Simulation summary

1. bare amorphous InGaZnO4, surface In atom (bonded to 3 O; 1.3 Å below the adsorbate-free surface's top heavy atom) beside reacted Si2H6 (split into H3OSi (with O from the slab, with no bond to the surface) and SiH3 (on O)), coverage 0.86 per nm²: PBEsol ΔSCF on r2SCAN+rVV10 geometries (remark: its lab check passed, but had no case like this; one small patch, and a learned potential made the glass; other products may be lower) core-level In 3d5/2 binding-energy shift (relative to the substrate's own line) -0.17 eV
2. amorphous Al2O3 surface with OH at an areal density of 7.2 nm⁻², In atom (bonded to 3 Cl, and to 3 O of the surface) of intact adsorbed InCl3, adsorbed at an areal density of 0.90/nm²: r2SCAN ΔSCF on r2SCAN+rVV10 geometries (remark: not checked against measurements; one small patch, and a learned potential made the glass; the surface is metastable, as it has a lower form; a bond of the surface opens) core-level In 3d5/2 binding-energy shift (relative to In bonded to 3 Cl in gaseous InCl3) -2.84 eV, initial-state part of the In 3d5/2 shift (relative to In bonded to 3 Cl in gaseous InCl3) -1.84 eV, final-state (screening) part of the In 3d5/2 shift (relative to In bonded to 3 Cl in gaseous InCl3) -1.00 eV
3. (111) facet of In2O3 in the bixbyite structure, hydroxylated to 3.4 bridging OH per nm², surface In atom (bonded to 5 O; 1.5 Å below the adsorbate-free surface's top heavy atom) beside the adsorbed product of the step O-H* + Hf(NEtMe)4 → O-Hf(NEtMe)3* + HNEtMe, adsorbed at an areal density of 0.56/nm²: HSE06 ΔSCF on r2SCAN+rVV10 geometries (remark: its lab check passed, but had no case like this; the product may have lower forms; less sure, as electrons probably drifted into a level that the hole pulls down) core-level In 3d5/2 binding-energy shift (relative to the substrate's own line) 0.51 eV